{"formula": "MgZn3Se4 (magnesium zinc selenide)", "sg": "#215", "case": "interstitial B, alloy with ordered site occupancies", "xc": "DD-RSH-CAM", "closest boron–selenium distance, charge state +3 [angstrom]": 1.97, "closest boron–zinc distance, charge state +1 [angstrom]": 1.98, "closest boron–selenium distance, charge state 0 [angstrom]": 1.87, "closest boron–selenium distance, charge state -1 [angstrom]": 1.94}
{"formula": "Ru(0001)-(1×1)-H with H in all fcc hollows", "case": "N atom (in a molecule with no bond to the surface; bonded to 2 C and Si) of intact adsorbed trimethyl(pyrrolidino)silane, surface coverage 0.99 nm⁻²", "xc": "PBEsol ΔSCF on r2SCAN+rVV10 geometries", "remark": "its lab check passed, but had no case like this; the hole is probably overscreened in this small cell", "EB(N 1s) (EF = 0, calibrated to one experimental line) [eV]": 397.69}
{"formula": "acetic acid-induced W–O scission in WO2(OH)-OWO2OH (a cluster mimicking WO3) in aqueous medium", "case": "3 additional explicit H₂O, etchant at 1 mol L⁻¹, path starting with binding of the new group at the metal center", "xc": "ωB97M-V/SMD//B3LYP-D4", "remark": "this method missed its lab check; the metal has fewer neighbors than in many solids, so may react far more easily than its film; the metal may hold too few waters; ωB97M-V's barriers on metals are below measured ones; forms with a further bridge, which can be much lower, were left out", "ΔG‡ at 25 °C (maximum rise in G from the reactants or any prior minimum) [kJ/mol]": 42.4, "log10 of the per-bond transition state theory rate in s⁻¹ at 25 °C in 1 M etchant": 5.4}
{"formula": "outward migration of F at the CsCl-structured RuSi(110) surface with mixed Ru/Si termination", "case": "θ_F = 1.4 nm⁻², IS: lowest subsurface minimum at depth ≤ 2.15 Å, FS: lowest on-surface minimum", "xc": "RPBE + harmonic transition-state theory on rescaled rev-vdW-DF2 geometries and vibrations", "remark": "not checked against measurements; the shallow and deep sites lie at nearly one depth; a host atom moved far off its site; metastable, as a structure with a displaced host atom lies lower; rough, as the saddle is mainly a motion of other atoms; the saddle leads to a state with a displaced host atom", "rate constant at 200 °C expressed as log₁₀(k/s⁻¹)": 12.5, "rate constant at 300 °C expressed as log₁₀(k/s⁻¹)": 12.6, "rate constant at 400 °C expressed as log₁₀(k/s⁻¹)": 12.6}
{"formula": "hydroxylated α-cristobalite SiO2(101) (single silanols, 4.9 OH/nm²)", "case": "band of the Si-O stretch of OH bonded to Si (mixed with the motion of the slab's own bonds; bend of OH bonded to Si; the higher in wavenumber of 2 such; 2 modes per cell) at the reacting site before the step O-MoCl4* + N2H4 → O-MoCl3(NHNH2)* + HCl (earlier: MoCl5 binds at O-H and loses Cl as HCl), 1.6 nm² supercell", "xc": "rev-vdW-DF2", "remark": "not checked against measurements", "absolute IR intensity A per cell (E-field perpendicular to the surface) [km/mol]": 12}
{"formula": "cubic diindium trioxide", "case": "Se-for-O substitution, total magnetic moment 0 μB for q = +4 and 1 μB for q = +3", "xc": "hybrid DFT (HSE06)", "remark": "it has rearranged away from the named sites; one charge is never the lowest (negative U)", "transition level ε(4+/3+) measured from the VBM [eV]": 2.01, "transition level ε(4+/3+) measured down from the CBM [eV]": 0.60}
{"formula": "protonolysis reaction IrF5I(g) + HI(g) → IrF4I2(g) + HF(g)", "xc": "PBE0-D3(BJ)//ωB97X-D3(BJ)", "remark": "the same calculation in ωB97M-V missed its lab check on transition metals' reaction enthalpies; a species has a lower, rearranged form; strong spin-orbit coupling is left out", "enthalpy of reaction at 298 K [kJ/mol]": -99.1}
{"formula": "aluminium nitride", "sg": "#186", "case": "interstitial carbon at an a-type threading edge dislocation (TED), Burgers vector 1/3⟨11-20⟩, line along [0001], glide plane (1-100), core structure: 4 ring, one defect per 10.0 Å of line", "xc": "DFT (r2SCAN)", "nearest-neighbor distance of C at the dislocation core, charge state 0 [angstrom]": 1.52, "Loewdin partial charge of the carbon atom at the dislocation core, for overall defect charge 0 [e]": -0.22, "core-centre distance of the minimum-energy site, charge 0 [angstrom]": 1.2, "percentage excess in Voronoi volume, in the pristine core, at its preferred site in charge state 0 [%]": 7.0}